Calculated properties

Task: estimate the DFT (r2SCAN) result for CuMo₂O₇ (space group P-1).
Answer: calculated direct gap E_g^dir 1.44 eV

When TlCl (CsCl structure, Pm-3m) is measured, the smallest direct gap is 3.41 eV (4.2 K, X6+ to X6-).
Q: What does hybrid DFT (HSE06) give for rock-salt TlCl (space group Fm-3m)?
A: The calculated direct gap E_g^dir is 3.02 eV.

Task: estimate the hybrid DFT (HSE06) result for TeO₂F₂ (space group R-3c).
Answer: calculated direct gap E_g^dir 3.68 eV

Task: estimate the hybrid DFT (HSE06) result for NaLaMgH6 (space group P3).
Answer: calculated direct gap E_g^dir 4.39 eV

Task: estimate the r²SCAN+rVV10 result for Li₂TlMgBr₆ (space group P-1).
Answer: calculated direct gap E_g^dir 1.26 eV

Task: estimate the DFT-PBE result for TlCrCl₃ (space group I4/m).
Answer: calculated direct gap E_g^dir 0.83 eV

Task: estimate the hybrid DFT (HSE06) result for CsBaCl₃ (space group Pnma).
Answer: calculated direct gap E_g^dir 6.51 eV

Q: What does hybrid DFT (HSE06) give for Ra₂LaBiO₆ (space group C2/m)?
A: The calculated direct gap E_g^dir is 3.72 eV.

Q: What does hybrid DFT (HSE06) give for RbInO2 (space group R-3m)?
A: The calculated direct gap E_g^dir is 3.80 eV.

Q: What does hybrid DFT (HSE06) give for cubic antiperovskite Ba₃BiN?
A: The calculated direct gap E_g^dir is 0.51 eV.

Q: What does DFT-PBE give for Cs₃ZnBr₅ (space group I4/mcm)?
A: The calculated direct gap E_g^dir is 3.66 eV.

Task: estimate the r²SCAN+U result for Mo₂Si₄O₇(PO₄)₄ (space group P-1).
Answer: calculated direct gap E_g^dir 2.87 eV